{"formula": "trigonal SnSi5C3Ge3", "sg": "P3m1", "xc": "DFT-PBE", "density of states within about 0.4 eV of the Fermi level [states/eV per atom]": 0.129}
{"formula": "trigonal Al6N5P", "sg": "P3m1", "case": "neutral lithium interstitial (Li(i)), supercell size: 36 atoms", "xc": "DFT-PBE", "density of states within about 0.4 eV of the Fermi level [states/eV per atom]": 0.138}
{"formula": "tetragonal TiNbCN", "sg": "P4/mmm", "case": "neutral antisite nitrogen on the carbon sublattice (NC), supercell size: 32 atoms", "xc": "DFT-r2SCAN", "density of states within about 0.4 eV of the Fermi level [states/eV per atom]": 0.376}
{"formula": "orthorhombic Hf2ZrW2N5", "sg": "Imm2", "xc": "DFT (LDA)", "density of states within about 0.4 eV of the Fermi level [states/eV per atom]": 0.315}
{"formula": "rhombohedral InBNSb", "sg": "R3m", "case": "sulfur on the nitrogen site (SN), 1 of 7 replaced", "xc": "DFT-PBE", "density of states within about 0.4 eV of the Fermi level [states/eV per atom]": 0.137}
{"formula": "orthorhombic Si3C", "sg": "Imm2", "case": "boron on the silicon site (BSi) (site 1 of 3), dopant: B, 1.85%", "xc": "r2SCAN+D3(BJ)-ATM", "density of states within about 0.4 eV of the Fermi level [states/eV per atom]": 0.096}
{"formula": "monoclinic Ag5HgSn2", "sg": "Pm", "case": "indium on the tin site (InSn) (site 1 of 2), 1 of 8 replaced", "xc": "DFT-r2SCAN", "density of states within about 0.4 eV of the Fermi level [states/eV per atom]": 0.245}
{"formula": "tetragonal ordered PtSi0.25Ge0.75", "sg": "I4mm", "xc": "PW91", "density of states within about 0.4 eV of the Fermi level [states/eV per atom]": 0.195}